compound, case, method, remark, result
surface obtained by adding 8.4 Br atoms per nm² to bare Cu(110), "recoil ejection of Br from the surface, momentum imparted along the outward normal to the topmost atom, Br, held to the surface by 2 Br-Cu bonds, 0.72 nm² surface cell at 0 K", r2SCAN molecular dynamics, not checked against measurements, outward kinetic energy left to the Br once it has escaped (estimated after a recoil of 4.441 eV) 1.25 eV
surface obtained by adding 10.7 Br atoms per nm² to bare Mo(110), "recoil ejection of Br from the surface, momentum imparted along the outward normal to the topmost atom, Br, held to the surface by 1 Br-Mo bond, 0.84 nm² surface cell at 0 K", r2SCAN molecular dynamics, not checked against measurements; the fragment may still share charge with the slab where its flight was stopped, outward kinetic energy left to the Br once it has escaped (estimated after a recoil of 2.502 eV) 0.09 eV
"hydroxylated monoclinic HfO2(001), with 7.6 bridging OH per nm², then modified (OH replaced by Br: 3.8 per nm²)", "recoil ejection of Br from the surface, kick along the outward normal to the Br atom, which has 2 Br-Hf bonds to the surface and lies 0.87 Å below the highest atom, 1.06 nm² cell at 0 K", r2SCAN molecular dynamics, not checked against measurements, outward kinetic energy left to the Br once it has escaped (estimated after a recoil of 7.933 eV) 1.98 eV